Computed values

Q: What does DFT-r2SCAN give for CdTiO3 (P-31c)?
A: The density is 5.82 g/cc and the cohesive energy (E$_{coh}$) is 5.36 eV atom⁻¹.
As measured, CdTiO3 (orthorhombic, Pnma) has a density of 6.5 g/cm³ (298 K).

Task: estimate the r²SCAN+rVV10 result for elpasolite Cs$_{2}$LiCeBr$_{6}$.
Answer: density 4.28 g/cc, energy above the lowest-energy combination of other phases 0 meV/atom and cohesive energy (E$_{coh}$) 3.72 eV atom⁻¹

Q: What does r²SCAN+rVV10 give for KThCl3F2 (Pnma)?
A: The density is 4.59 g/cc and the cohesive energy (E$_{coh}$) is 5.00 eV atom⁻¹.

Task: estimate the DFT-PBE result for beryllium fluoride (F$\bar{4}$3m).
Answer: density 1.19 g/cc, energy above the lowest-energy combination of other phases 43 meV/atom and cohesive energy (E$_{coh}$) 5.23 eV atom⁻¹
Experimentally, BeF2 (amorphous, glass) has a density of 1.99 g/cm³. Experimentally, BeF2 (phase not stated) has a cohesive energy of 5.13 eV per atom (heats of formation).

Task: estimate the DFT-PBE result for O6 Sr2 Ta1 Tm1 (P2$_{1}$/c).
Answer: density 7.30 g/cc and energy above the lowest-energy combination of other phases -37 meV/atom

Task: estimate the DFT-PBE result for PrIrPtB (P3212) (no spin).
Answer: density 13.02 g/cc and total DOS at the Fermi energy 0.60 per eV per atom

Task: estimate the DFT-r2SCAN result for C1 Na4 O4 (I$\bar{4}$2m).
Answer: density 2.17 g/cc, energy above the lowest-energy combination of other phases 150 meV/atom and cohesive energy (E$_{coh}$) 4.14 eV atom⁻¹

Q: What does r²SCAN+U give for Cs2 F5 Mn1 (P4/mmm)?
A: The density is 3.97 g/cc and the energy above the lowest-energy combination of other phases is -35 meV/atom.